Simulation summary

Within DFT (PBEsol), RuPt2CuAl2 (space group P-4m2, tetragonal) (remark: without LO-TO splitting) is found to have a top optical phonon of 335 cm⁻¹.

Within DFT (PBEsol), MgAs2 (space group I4122, tetragonal) is found to have an elastic constant C13 of 31.59 GPa, an elastic constant C33 of 85.70 GPa, an elastic constant C44 of 22.49 GPa and a Poisson's ratio (Hill average) of 0.324.

Within r2SCAN meta-GGA, TaZr2Ge6 (space group C222) is found to have an energy of formation of -0.4 eV per atom.

Within optPBE-vdW, Pt2NiAl (space group P4/mmm, tetragonal) (remark: without LO-TO splitting) is found to have a top optical phonon of 257 cm⁻¹.

Within DFT (PBEsol), Hf2CAs (space group R3m, rhombohedral) is found to have a lowest optical phonon at the zone centre (negative if imaginary) of 136.3 cm⁻¹, a resistivity from phonons at 300 K (in the basal plane) of 40.37 μΩ cm, a resistivity from phonons at 300 K (along c) of 54.25 μΩ cm, an electron-phonon coupling constant λ of 1.065 and an electrons' mean free path at 300 K of 2.794 nm.

CsCl-type PdCu was studied in DFT (PBEsol), where its Poisson's ratio (Hill average) equals 0.370.

MgPbSi2Sb4 (space group I-4, tetragonal) (in the MgCdSi2Sb4 lattice) was studied in HSE06 hybrid DFT, where its density of states within about 0.2 eV of the Fermi level equals 0.232 states/eV per atom.

Within DFT (PBEsol), Ag3TeF (space group R3, rhombohedral) is found to have an elastic constant C13 of 32.37 GPa, an elastic constant C33 of 35.61 GPa, an elastic constant C44 of 13.55 GPa, a Poisson's ratio (Hill average) of 0.373, a longitudinal speed of sound in a polycrystal of 2.803 km/s and a transverse speed of sound in a polycrystal of 1.261 km/s.